- monoclinic Sr2Cu2Ga3 (space group C2/m): r2SCAN absorption cross section per unit volume of a small sphere in water from 400 to 700 nm 28 μm²/μm³, absorption cross section per unit volume of a small sphere in water from 700 to 1350 nm 5.1 μm²/μm³